- (2×1)-reconstructed Si(100) surface with each dimer atom capped by a single Cl, etch step (*Si)2(*SiCl)SiCl + HCl(g) → (*Si)2SiCl2 + *SiHCl (HCl breaking the Si-Si dimer bond; biaxially strained by +2%), 1.23 nm² supercell: transition-state theory on HSE06-D3(BJ)//r2SCAN+rVV10 (remark: r2SCAN+rVV10 missed its lab check on barriers; a lower path may exist) log10 of the rate of crossing the barrier in s⁻¹ (from the gas at 1 Torr, per free site, 25 °C) -23.8, log10 of the rate of crossing the barrier in s⁻¹ (from the gas at 1 Torr, per free site, 250 °C) -12.4, log10 of the rate of crossing the barrier in s⁻¹ (from the gas at 1 Torr, per free site, 600 °C) -6.3, log10 of the rate constant of crossing the barrier in s⁻¹ (from the adsorbed state, 25 °C) -18.0, log10 of the rate constant of crossing the barrier in s⁻¹ (from the adsorbed state, 250 °C) -5.8
- SiO2(101) (α-cristobalite) with a surface hydroxyl density of 4.9 nm⁻² in the form of single silanols, etch step (*O)3SiF + HF(g) → (*O)2SiF2 + *OH (HF breaking the Si-O back bond, with a neighbouring group of the surface as the proton's relay), surface unit cell of 1.63 nm²: transition-state theory on ωB97M-V//r2SCAN+rVV10 with a CCSD(T) cluster correction (remark: r2SCAN+rVV10 missed its lab check on barriers) log10 of the rate of crossing the barrier in s⁻¹ (from the gas at 1 Torr, per free site, 25 °C) -23.6, log10 of the rate of crossing the barrier in s⁻¹ (from the gas at 1 Torr, per free site, 250 °C) -12.9, log10 of the rate of crossing the barrier in s⁻¹ (from the gas at 1 Torr, per free site, 600 °C) -7.1, log10 of the rate constant of crossing the barrier in s⁻¹ (from the adsorbed state, 25 °C) -22.5, log10 of the rate constant of crossing the barrier in s⁻¹ (from the adsorbed state, 250 °C) -7.9, log10 of the rate constant of crossing the barrier in s⁻¹ (from the adsorbed state, 600 °C) -0.2